Calculated properties

HfNbNiGe2 in C2/m was studied in optB88-vdW, where its D(E) averaged from about 0.4 eV below to about 0.4 eV above E_F equals 0.510 states/eV per atom.

Within HSE, Fe substituting for Co (6-fold site) in Sc3Co2In4 in P-6 (1 in 6) is found to have a D(E) averaged from about 0.4 eV below to about 0.4 eV above E_F of 0.283 states/eV per atom, a spin polarisation of the electronic states near the Fermi level of 2.09 %, a total magnetic moment per cell of 5.393 μ_B and a maximum atom-resolved spin moment of 2.966 μ_B.